[HISS] H interstitial in amorphous In-Ga-Zn-O (In:Ga:Zn = 2:1:2), 161-atom sample no. 2, Fermi level at the conduction band minimum, against ½H2 (remark: a learned potential made the glass; not checked against measurements): formation energy of the energetically most favourable site, charge +1 = -1.22 eV, formation energy at the most stable site in charge state -1 (hydride only at charge -1) = 0.31 eV
[HISS] interstitial hydrogen in amorphous InGaZnO4, mean over samples, Fermi level at the conduction band minimum, against ½H2 (remark: a learned potential made the glass; not checked against measurements): formation energy of the energetically most favourable site, charge +1 = -0.77 eV, formation energy at the most stable site in charge state -1 (hydride only at charge -1) = 0.26 eV
[HSE06 (relaxed in HSE06)] oxygen vacancy in amorphous indium–gallium–zinc oxide (In:Ga:Zn atomic ratio 3:1:1), 168-atom sample no. 2, Fermi level at the conduction band minimum, against ½O2 (remark: a learned potential made the glass; not checked against measurements): formation energy of the energetically most favourable site, charge +2 = 0.98 eV, formation energy of the energetically most favourable site, charge 0 = 2.59 eV
[HSE06 (relaxed in HSE06)] interstitial H in amorphous In2O3, 180-atom sample no. 6, Fermi level at the conduction band minimum, against ½H2 (remark: a learned potential made the glass; not checked against measurements): formation energy of the energetically most favourable site, charge +1 = -1.64 eV, formation energy at the most stable site in charge state -1 (hydride only at charge -1) = 0.87 eV
[HSE06] interstitial H in amorphous Ga2O3, 180-atom sample no. 5, Fermi level at the conduction band minimum, against ½H2 (remark: a learned potential made the glass; not checked against measurements; includes a lasting rearrangement of the glass): formation energy at the energetically preferred site for a hydroxyl beside a pair of trapped electrons, net charge -1 = -0.61 eV
[HSE06] interstitial H in amorphous In-Ga oxide (In:Ga = 1:5), 180-atom sample no. 1, Fermi level at the conduction band minimum, against ½H2 (remark: a learned potential made the glass; not checked against measurements): formation energy of the energetically most favourable site, charge +1 = -0.47 eV, formation energy at the most stable site in charge state -1 (hydride only at charge -1) = 0.52 eV
[DD-PBE0] interstitial H in amorphous In-Ga oxide (In:Ga = 1:1), 180-atom sample no. 3, Fermi level at the conduction band minimum, against ½H2 (remark: a learned potential made the glass; not checked against measurements): formation energy of the energetically most favourable site, charge +1 = -0.73 eV, formation energy at the most stable site in charge state -1 (hydride only at charge -1) = 0.64 eV
[DD-PBE0] O-vacancy defect in an a-In-Zn-O film composition of In:Zn = 1:3 (atomic), 153-atom sample no. 3, Fermi level at the conduction band minimum, against ½O2 (remark: a learned potential made the glass; not checked against measurements): formation energy of the energetically most favourable site, charge +2 = 2.27 eV, formation energy of the energetically most favourable site, charge 0 = 2.59 eV
[HSE06 (relaxed in HSE06)] H interstitial in amorphous In-Ga-Zn-O (In:Ga:Zn = 1:4:1), 174-atom sample no. 4, Fermi level at the conduction band minimum, against ½H2 (remark: a learned potential made the glass; not checked against measurements): formation energy of the energetically most favourable site, charge +1 = -0.92 eV, formation energy at the most stable site in charge state -1 (hydride only at charge -1) = 0.68 eV, formation energy at the energetically preferred site for a hydroxyl beside a pair of trapped electrons, net charge -1 = -0.31 eV
[DD-PBE0] H interstitial in amorphous In-Ga-Zn-O (In:Ga:Zn = 1:1:2), 162-atom sample no. 6, Fermi level at the conduction band minimum, against ½H2 (remark: a learned potential made the glass; not checked against measurements; includes a lasting rearrangement of the glass): formation energy at the energetically preferred site for a hydroxyl beside a pair of trapped electrons, net charge -1 = -0.40 eV
[DD-PBE0] H interstitial in amorphous In-Ga-Zn-O (In:Ga:Zn = 2:1:3), 162-atom sample no. 4, Fermi level at the conduction band minimum, against ½H2 (remark: a learned potential made the glass; not checked against measurements): formation energy of the energetically most favourable site, charge +1 = -1.03 eV, formation energy at the most stable site in charge state -1 (hydride only at charge -1) = 0.47 eV, formation energy at the energetically preferred site for a hydroxyl beside a pair of trapped electrons, net charge -1 = -0.20 eV
[HISS] H interstitial in amorphous In-Ga-Zn-O (In:Ga:Zn = 1:3:6), 154-atom sample no. 6, Fermi level at the conduction band minimum, against ½H2 (remark: a learned potential made the glass; not checked against measurements): formation energy of the energetically most favourable site, charge +1 = -0.42 eV, formation energy at the most stable site in charge state -1 (hydride only at charge -1) = 0.11 eV, formation energy at the energetically preferred site for a hydroxyl beside a pair of trapped electrons, net charge -1 = -0.41 eV